## Zn6AuNi (C2/m), recoil-free γ-ray resonance absorption by gold-197
DFT (r2SCAN) results
Au quadrupole splitting: 0.92 mm/s
electric field gradient (EFG) Vzz at gold nuclei: 7.78 ×10²¹ V/m²
asymmetry parameter of the electric field gradient at Au: 0.86